zircon-type LuVO$_{4}$, (100) facet, 10.5 Å slab / r2SCAN meta-GGA / electron affinity χ 4.6 eV